First-principles data

r²SCAN predicts that the (100) surface plane of orthorhombic Ba$_{5}$Nb$_{2}$O$_{10}$ (Cmc2$_{1}$, #36) has a specific surface energy of 0.7 J/m2.

r²SCAN gives monoclinic Bi$_{7}$Ta$_{3}$O$_{18}$ (C2/m, #12) a r2SCAN electronic dielectric constant of 5.73.

the study of a defect (r2SCAN, against HSE06's band edges, with one trapped carrier's self-interaction removed) predicts that interstitial Au in wurtzite GaN (P63mc) has a defect formation energy at mid-gap under the most favorable growth conditions of 7.53 eV and an interstitial formation energy at mid-gap (elemental reference) of 7.37 eV.

r²SCAN predicts that columbite-type magnesium niobate (gap: HSE06, wavelength: 589, thickness: 500) has a theoretical Kane energy at the minimum direct band gap of 0.00 eV.

a hydrogen-like model (on r2SCAN's band mass) predicts that Si on In's site in InSbSe3 (Pnma) (remark: a hydrogen-like estimate) has a position of the defect's donor level below E$_{CBM}$ of 0.01 eV and a depth of the defect's deepest level from the nearer band edge of 0.01 eV.

r²SCAN predicts that rhombohedral Zr$_{2}$PS (R3m, #160) has a net magnetic moment μ of 0.0 μB per atom.

GGA-PBEsol gives MgZn2-type YRu$_{2}$ a ρ$_{calc}$ of 9.36 g/cm3, an energy relative to competing phases of -110 meV/atom and a DOS at E$_{F}$ of 1.09 per eV per atom.

r²SCAN gives the (105) surface of Ta2Mo (I4/mmm) a specific surface energy of 2.9 J/m2.

r2SCAN+rVV10 predicts that Ca3Ga2P4 (C2/c) has a ρ$_{calc}$ of 3.21 g/cm3, an energy relative to competing phases of -2 meV/atom and an atomization energy per atom of 4.04 eV per atom. Experimentally, Ca3Ga2P4 (C2/c) has a density of 3.174 g/cm³ (monoclinic, single crystal, 200 K, X-ray density).

r2SCAN+rVV10 predicts that tetragonal TlLaTiO$_{4}$ (P4/nmm, #129) has a ΔH$_{f}$ of -3.0 eV per atom.

HSE06 with spin-orbit coupling where it matters, at 300 K predicts that Cu2SiTe3 (Cc) has a hole density-of-states effective mass (HSE06) of 0.32 m0.

r²SCAN predicts that the (311) surface plane of cubic zinc rhodium oxide (Fd$\bar{3}$m, #227) has a specific surface energy of 1.9 J/m2.